CdTe (F-43m), in biaxial tension in (100), equal strains in the plane, free along its normal by r2SCAN (remark: on a k-mesh that may miss the band edges) => calculated energy gap Eg at biaxial strain ε = 10% 0.57 eV, calculated energy gap Eg at biaxial strain ε = 12% 0.45 eV, calculated energy gap Eg at biaxial strain ε = 14% 0.31 eV, calculated energy gap Eg at biaxial strain ε = 16% 0.13 eV, calculated energy gap Eg at biaxial strain ε = 18% 0.00 eV
AlAs (F-43m, #216), in tension along [221], other stresses relaxed by r2SCAN (remark: on a k-mesh that may miss the band edges) => calculated bandgap under a tensile strain of 0% 1.81 eV, calculated bandgap under a tensile strain of 1% 1.75 eV, calculated bandgap under a tensile strain of 2.5% 1.65 eV, calculated bandgap under a tensile strain of 5% 1.44 eV, calculated bandgap under a tensile strain of 7.5% 1.21 eV, calculated bandgap under a tensile strain of 10% 0.99 eV
SiC (F-43m, #216), cleavage on the (100) plane, cut between atomic planes 1.09 Å apart, with Si outermost on one side and C on the other by r2SCAN (remark: on a k-mesh that may miss the band edges) => calculated band gap at a rigid opening of 0.15 Å 1.45 eV, calculated band gap at a rigid opening of 0.3 Å 0.66 eV, calculated band gap at a rigid opening of 0.45 Å 0.00 eV, calculated band gap at a rigid opening of 0.54 Å 0.00 eV, calculated band gap at a rigid opening of 0.6 Å 0.00 eV, calculated band gap at a rigid opening of 0.8 Å 0.00 eV
GaSb (F-43m, #216), under a constant hydrostatic pressure of 8 GPa, in tension along [111], other stresses relaxed, stress and strain counted from the hydrostatic state by HSE06 on r2SCAN geometries (remark: on a coarse k-mesh that may miss the band edges) => band gap at the r2SCAN maximum stress 0.00 eV
BeSe (F-43m, #216), cleavage on the (100) plane, cut between atomic planes 1.29 Å apart, with Se outermost on one side and Be on the other by r2SCAN (remark: on a k-mesh that may miss the band edges) => calculated band gap at a rigid opening of 1.05 Å 0.00 eV, calculated band gap at a rigid opening of 1.4 Å 0.00 eV, calculated band gap at a rigid opening of 1.9 Å 0.00 eV, calculated band gap at a rigid opening of 2.6 Å 0.00 eV, calculated band gap at a rigid opening of 3.6 Å 0.00 eV
AlN (P63mc), cleavage through a sheet of Zn on Al sites in the (10-10) plane, wurtzite structure, 1.62 Zn per nm² or 1 per 4 primitive cells of the plane, neutral cell, cut between atomic planes 1.79 Å apart, with Al and N outermost on both sides by r2SCAN (remark: on a k-mesh that may miss the band edges) => calculated band gap at a rigid opening of 0.25 Å 0.43 eV, calculated band gap at a rigid opening of 0.45 Å 0.50 eV, calculated band gap at a rigid opening of 0.65 Å 0.44 eV, calculated band gap at a rigid opening of 0.9 Å 0.36 eV, calculated band gap at a rigid opening of 1.4 Å 0.39 eV, calculated band gap at a rigid opening of 2.2 Å 0.50 eV
AlP (F-43m, #216), in shear on (111) along [-1-12], other stresses relaxed by HSE06 on r2SCAN geometries (remark: past the first instability in r2SCAN; on a coarse k-mesh that may miss the band edges) => band gap at the r2SCAN maximum stress 0.14 eV
HfO2 (Pca2_1, #29), polar orthorhombic structure, axes b < c < a, in shear on (001) along [100], other stresses relaxed by r2SCAN (remark: on a k-mesh that may miss the band edges; past the peak, where the crystal may have given way) => calculated bandgap under a shear strain of 7.9% 4.94 eV
SnO2 (P4_2/mnm, #136), rutile-type structure, in tension along [110], other stresses relaxed by HSE06 on r2SCAN geometries (remark: past the first instability in r2SCAN; on a coarse k-mesh that may miss the band edges) => band gap at the r2SCAN maximum stress 2.22 eV
SiO2 (P4_2/mnm, #136), cleavage on the (001) plane, rutile-type structure, cut between atomic planes 1.33 Å apart, with Si and O outermost on both sides by r2SCAN (remark: on a k-mesh that may miss the band edges) => calculated band gap at a rigid opening of 1.4 Å 1.56 eV, calculated band gap at a rigid opening of 1.9 Å 0.88 eV, calculated band gap at a rigid opening of 2.6 Å 0.53 eV, calculated band gap at a rigid opening of 3.6 Å 0.47 eV
TiO2 (I41/amd), anatase structure, in tension along [001], other stresses relaxed by r2SCAN (remark: on a k-mesh that may miss the band edges; past the first instability in r2SCAN) => calculated bandgap under a tensile strain of 17.5% 2.91 eV, calculated bandgap under a tensile strain of 20% 2.94 eV, calculated bandgap under a tensile strain of 22.5% 2.97 eV, calculated bandgap under a tensile strain of 25% 2.95 eV
BeO (P6_3mc, #186), wurtzite structure, in tension along [10-10], other stresses relaxed by HSE06 on r2SCAN geometries (remark: on a coarse k-mesh that may miss the band edges) => band gap at the r2SCAN maximum stress 8.11 eV